{"compound": "CaMg(HAsO4)2·2H2O", "space_group": "P-1", "method": "r²SCAN+rVV10", "electrons per atom (filled shells, H 1s)": 0.3, "band centre from the valence band top (filled shells, H 1s) [eV]": -6.24, "electrons per atom (filled shells, As 4s)": 0.5, "band centre from the valence band top (filled shells, As 4s) [eV]": -8.21, "electrons per atom (filled shells, As 4p)": 1.2, "band centre from the valence band top (filled shells, As 4p) [eV]": -4.28}
{"compound": "BaMg2Pd2Ga2", "space_group": "R-3m", "method": "r2SCAN", "wavelength (dip in reflectance) [nm]": 420, "reflectance (dip in reflectance) [%]": 33}
{"compound": "Sc2RuGa3", "space_group": "R-3m", "method": "r2SCAN", "resistivity times mean free path along worst axis [×10⁻¹⁶ Ω m²]": 15.2}
{"compound": "Pd2CuAg6", "space_group": "C2/m", "method": "r2SCAN", "electrons per atom (filled shells, Pd 4d)": 9.5, "band centre from the Fermi level (filled shells, Pd 4d) [eV]": -2.15, "electrons per atom (filled shells, Cu 3d)": 9.9, "band centre from the Fermi level (filled shells, Cu 3d) [eV]": -2.37, "electrons per atom (filled shells, Ag 4d)": 9.9, "band centre from the Fermi level (filled shells, Ag 4d) [eV]": -4.73}
{"compound": "Sc5ZrZn3", "space_group": "P6_3/mcm", "method": "r2SCAN", "states at the Fermi level per eV per atom of its element (Sc 3d)": 0.64, "states at the Fermi level per eV per atom of its element (Zr 4d)": 1.12, "states at the Fermi level per eV per atom of its element (Zn 3d)": 0.012}
{"compound": "LaBiIn2Se4", "space_group": "P2/m", "method": "r²SCAN+rVV10", "nearest neighbours (Bi–Se) [Å]": 2.98, "nearest neighbours (La–Se) [Å]": 2.99, "nearest neighbours (In–Se) [Å]": 3.22}
{"compound": "C20H12CuN2O4", "space_group": "C2/c", "method": "r²SCAN+rVV10", "hole mass (at 4° from [101]) [m_e]": 46}
{"compound": "NdTiO3", "space_group": "Pnma", "method": "r²SCAN+U", "other spins edge below the valence band top [eV]": 3.21, "other spins edge above the conduction band bottom [eV]": 0.50}
{"compound": "Dy3NSe3", "space_group": "Pnma", "method": "r2SCAN", "hole mass (along c) [m_e]": 0.59, "hole mass (along a) [m_e]": 1.1, "hole mass (along b) [m_e]": 1.6}
{"compound": "Co8Ge2B3", "space_group": "Pmmn", "method": "r2SCAN", "largest spin moment within a sphere [μB]": 1.66, "best other order less best altermagnet [meV per magnetic atom]": -17}
{"compound": "SrCaGa2", "space_group": "Amm2", "method": "r2SCAN", "bulk modulus [GPa]": 35}
{"compound": "Sr3Ca4Sn4", "space_group": "Immm", "method": "r2SCAN", "mean electron mass [m_e]": 0.47}
{"compound": "CsSnI2Br perovskite", "space_group": "P4/mmm", "method": "r²SCAN+rVV10", "distance to the next valence band [eV]": 2.26}
{"compound": "Ti3Ir2In3", "space_group": "P-62m", "method": "r2SCAN", "unscreened plasma energy of free electrons [eV]": 2.07, "least unscreened plasma energy over polarisations [eV]": 1.66, "lowest plasmon [eV]": 13.83, "plasmonic quality −ε1/ε2 at 633 nm": 0.06, "sunlight absorbed by an opaque piece [%]": 41, "daylight through a 10 nm film [%]": 20}
{"compound": "TlPb2MnCl8", "space_group": "P2/m", "method": "r²SCAN+U+rVV10", "nearest neighbours (Mn–Cl) [Å]": 2.55, "nearest neighbours (Tl–Cl) [Å]": 2.79, "nearest neighbours (Pb–Cl) [Å]": 2.85}
{"compound": "BaPdAg2In", "space_group": "Imm2", "method": "r2SCAN", "field gradient Vzz (Ba) [×10²¹ V/m²]": 5.28, "field gradient's asymmetry (Ba)": 0.42, "quadrupole coupling size (Ba) [MHz]": 30.1, "highest NQR line (Ba) [MHz]": 15.5, "field gradient Vzz (Pd) [×10²¹ V/m²]": -4.50, "field gradient's asymmetry (Pd)": 0.51}